Computed values

Sn2Ge6S3Se5, sheet; DFT (LDA); conduction band minimum below the vacuum level 3.8 eV
zirconium oxide, (100)-oriented film, about 10 Å thick, with Se for the outermost O; TPSS; conduction band minimum below the vacuum level 5.0 eV
ordered MgS0.5Se0.5 (11-20) in P3m1, 6.2 Å film; PBE+D3(BJ); conduction band minimum below the vacuum level 3.3 eV
Cs2 Hg1 O2 (110) in I4/mmm, 12.8 Å film; DFT-PBE; conduction band minimum below the vacuum level 1.5 eV
Bi1 Sb1 Se3, isolated sheet; PBE+D3(BJ) (remark: doubtful); conduction band minimum below the vacuum level 5.2 eV
Cd2 Te3 Zn1 (100) in Imm2, 6.7 Å film; DFT-r2SCAN; conduction band minimum below the vacuum level 3.5 eV
Ga2 I2 P2 Zn1, isolated sheet; PBE+D3(BJ) (remark: doubtful); conduction band minimum below the vacuum level 3.7 eV
BaCl2 in P-62m, (10-10) surface, 13.9 Å film; DFT-PBEsol; conduction band minimum below the vacuum level 2.2 eV
chalcopyrite BeSnP2 (110), 3.8 Å film; DFT-PBE; conduction band minimum below the vacuum level 4.3 eV
Ge1 N2 O1 Si1 (010) in Cc, 5.7 Å film; DFT-PBE; conduction band minimum below the vacuum level 4.4 eV
Be3 Hg1 S2 Se2 (11-20) in R3m, 9.1 Å film; DFT-PBE; conduction band minimum below the vacuum level 3.8 eV
gallium monophosphide (110), 3.9 Å film; DFT-PBE; conduction band minimum below the vacuum level 3.7 eV; vs expt.: electron affinity 3.45 eV (single crystal, (110) face, cleaved surface, approximate preliminary value, photoemission)
antimony(III) selenide, isolated sheet; PBE+D3(BJ); conduction band minimum below the vacuum level 4.8 eV
S1 Se1 Zr1 (110) in Imma, 8.0 Å film; DFT-r2SCAN; conduction band minimum below the vacuum level 5.1 eV
NaAgO2 in C2/m, (100) surface, 8.4 Å film; PBEsol+D3(BJ); conduction band minimum below the vacuum level 4.9 eV
silicon(IV) sulfide in P21/c, isolated sheet, 1 layer; PBE+D3; conduction band minimum below the vacuum level 3.2 eV